DFT results

Q: What does HSE06 hybrid DFT give for a N substitutional on O neighboring a Cl substitutional on O (N_O–Cl_O) in baddeleyite (zirconia) (charge +1, spin 1/2, on the O site with 3 Zr at a mean 2.09 Å and the O site with 3 Zr at a mean 2.09 Å, about C1 symmetry, nucleus: Zr with 6 O at 2.06 to 2.30 Å and 1 N at 2.16 Å, 2.16 Å from the atom with the most spin) (remark: this charge is never the stable one; the isotropic part is numerically unsure by about 3 MHz; the isotropic part lacks core polarization)?
A: The isotropic ⁹¹Zr hyperfine coupling a is 12.5 MHz.

Task: estimate the DD-PBE0 on HSE06 geometries result for H at an interstitial site neighboring an Al substitutional on Zr (Hᵢ–Al_Zr) in ordered Hf₀.₅Zr₀.₅O₂ (Pc) (polar orthorhombic phase, Hf and Zr in alternate (001) planes, charge +1, spin 1/2, about C1 symmetry, nucleus: Zr with 7 O at 2.04 to 2.25 Å, 2.04 Å from the atom with the most spin) (remark: a lower, rearranged state exists; the isotropic part is numerically unsure by about 3 MHz; the isotropic part lacks core polarization).
Answer: isotropic ⁹¹Zr hyperfine coupling a 13.2 MHz

Task: estimate the PBEsol on HSE06 geometries result for a Zr substitutional on Hf neighboring a Ti substitutional on Hf (Zr_Hf–Ti_Hf) in polar orthorhombic hafnium oxide (Pca2₁) (charge -2, spin 1, about C1 symmetry, nucleus: Zr with 7 O at 2.03 to 2.35 Å, part of the defect, 3.67 Å from the atom with the most spin) (remark: hardly checked against measurements for such a metal; the isotropic part is numerically unsure by about 3 MHz; the electron may be partly the host's own; the isotropic part lacks core polarization).
Answer: isotropic ⁹¹Zr hyperfine coupling a 3.71 MHz